Computed values

1. Cu₃B₆O₁₂·H₂O in Fdd2: r2SCAN+U closest H–O contact distance 0.96 Å, closest B–O contact distance 1.46 Å, closest Cu–O contact distance 1.91 Å